Calculated properties

Compound  Symmetry  observed  Functional  Shear modulus [GPa]  Young's modulus [GPa]
V3SiC2  P63/mmc  -  DFT (PBEsol)  138  348
Co2GaAl  P4/mmm, #123  -  DFT (r2SCAN)  107  270
Ir7WN16  P1, #1  -  DFT (r2SCAN)  187  477
BaCu9Sn4  I4/mcm  -  DFT (r2SCAN)  56  141
SrVTeO6  P-31c, #163  -  DFT (r2SCAN)  45  118
rock-salt ZrC  Fm-3m  shear modulus = 162 GPa (298 K), Young's modulus = 400 GPa (ceramic, typical value)  DFT (r2SCAN)  172  413
Ca2Hf7O16  R-3  -  DFT (r2SCAN)  99  254
LiNi3Ga  Pnma, #62  -  DFT (r2SCAN)  50  135